First-principles data

Ba2FeNbO6 (barium iron niobium oxide) (space group #123) by DFT-PBEsol (remark: not the ground state) → E_f -2.64 eV/atom
SrZrC2I2 (space group #8) by DFT (LDA) → E_f -0.89 eV/atom
ordered In0.8Al0.2P (space group #160) by optB88-vdW → E_f -0.31 eV/atom
TiGeO4 (space group #216) by LAK → E_f -2.49 eV/atom
Pb2CGe (space group #115) by DFT-r2SCAN → E_f 0.96 eV/atom
MgY2GeO6 (space group P4/mmm) by MACE-MPA-0 (machine-learned potential) → E_f -2.72 eV/atom
La2ScLuO6 (lanthanum scandium lutetium oxide) (space group #123) by DFT-PBE → E_f -3.28 eV/atom
BaLi9Co2 intermetallic (space group #191) by DFT (LDA) (remark: doubtful: it includes the strain energy of another functional's geometry) → E_f 0.29 eV/atom
GeZrO4 (space group P-4m2) by optB86b-vdW → E_f -2.53 eV/atom
Pb3Zr2S7 (lead zirconium sulfide) (space group #139) by DFT-PBE (remark: doubtful: it includes the strain energy of another functional's geometry) → E_f -0.84 eV/atom
HfPtS2Se2 (space group #10) by DFT (LDA) (remark: doubtful: it includes the strain energy of another functional's geometry) → E_f -0.91 eV/atom
ScTi2BiO6 (scandium titanium bismuth oxide) (space group #146) by DFT-PBEsol → E_f -2.67 eV/atom
ZnSiPSb (space group #24) by DFT-PBEsol → E_f -0.07 eV/atom
TiSnS2Se2, two-dimensional structure by PET-OMat-S (machine-learned potential) → E_f -0.72 eV/atom
NbV3O8 (niobium vanadium oxide) (space group #12) by DFT-PBEsol → E_f -2.54 eV/atom
ScGaAl2O6 (space group R3) by DFT-PBEsol → E_f -2.94 eV/atom
ZnGa2 intermetallic (space group #225) by WC → E_f 0.02 eV/atom
VTaO2Se2 (space group #65) by BLYP (remark: doubtful: it includes the strain energy of another functional's geometry) → E_f -1.48 eV/atom
Fe2PtNi intermetallic (space group #65) by PET-OMat-S (machine-learned potential) → E_f -0.14 eV/atom
In4As3Sb (space group Cm) by MACE-MPA-0 (machine-learned potential) → E_f -0.21 eV/atom
VSi5C6 (space group #156) by DFT-PBE → E_f -0.15 eV/atom
ScInAl2N4 (scandium indium aluminum nitride) (space group #82) by DFT-PBE → E_f -1.04 eV/atom
PbZrTe3 (lead zirconium telluride) (space group #160) by optB88-vdW → E_f -0.75 eV/atom
Ba2ZrPbO6 (barium zirconium lead oxide) (space group #123) by DFT-PBE (remark: doubtful: it includes the strain energy of another functional's geometry) → E_f -2.53 eV/atom
ordered Ge0.75Sn0.25O2 (space group #12) by DFT-PBEsol (remark: doubtful: it includes the strain energy of another functional's geometry) → E_f -1.73 eV/atom
GaSc3O6 (gallium scandium oxide) (space group #146) by DFT (LDA) → E_f -3.44 eV/atom
Pt3Ga7 intermetallic (space group #229) by DFT (LDA) → E_f -0.54 eV/atom
Ge4SSe2Te (space group Pmm2) by MACE-MPA-0 (machine-learned potential) → E_f -0.17 eV/atom
ordered Sc0.5Ga0.5N (space group #123) by DFT (LDA) → E_f -1.24 eV/atom
Nb3CN2 (space group #59) by MACE-MPA-0 (machine-learned potential) → E_f -0.81 eV/atom
NaSbF4 (space group #166) by DFT (LDA) → E_f -2.63 eV/atom
Ge2BiSb3Te8 (space group #21) by DFT-PBE (remark: doubtful: it includes the strain energy of another functional's geometry) → E_f -0.01 eV/atom